Simulation summary

Q: What does HSE06 give for O_i near the m-HfO2(001)/a-SiO2 interface (0.3 Å into the monoclinic HfO2 from interface 2, bonded to 2 Si at charge +2, bonded to 2 Si at charge -2) (remark: one site in one model; a metastable level; the defect moves or rebonds away from this site; this method missed its lab check)?
A: The defect level (0/-1) measured from the valence band edge of monoclinic HfO2 is 2.79 eV, the (0/-1) charge transition level below the CBM of monoclinic HfO2 is 2.89 eV, the Fermi level above the amorphous SiO2 VBM at which charge states 0 and -1 have equal formation energy is 3.40 eV, the separation between the amorphous SiO2 conduction-band edge and the 0/-1 trap level, E_C − E_t is 4.07 eV, the defect level (-1/-2) measured from the valence band edge of monoclinic HfO2 is 2.15 eV and the (-1/-2) charge transition level below the CBM of monoclinic HfO2 is 3.53 eV.